According to r2SCAN, S at the symmetric Σ5 (210)[001] tilt GB in W (bcc) (1.11 solutes per nm² of boundary) (remark: this method missed its lab check) has a segregation energy at the most favorable segregation site, referenced to the lowest-energy bulk W site (negative means segregation is favorable) of -3.61 eV.